a single W adatom on Ru(0001) with Pb in a quarter of its top layer / DFT (PBEsol) (remark: a lower site may have been missed; the adatom is metastable, as it's lower once it enters or rearranges the surface; the added element's arrangement is assumed) / d_min(adatom–Ru) at the lowest-energy adsorption site: 2.34 Å / elevation above the unadsorbed surface's outermost atom at the energetically lowest site: 0.74 Å / QTAIM (Bader) charge at the minimum-energy site: 0.37 e / unsigned Hirshfeld spin moment of the adatom in its ground-state adsorption site: 0.00 μ_B